First-principles data

Within r2SCAN+rVV10, a sheet of WSeTe (two layers, turned 180°, Te over Se) (remark: doubtful) is found to have an ionization potential of 5.51 eV.
A sheet of MoS2 (two layers, turned 180°, S over a hollow) was studied in LDA, where its ionization potential equals 5.64 eV.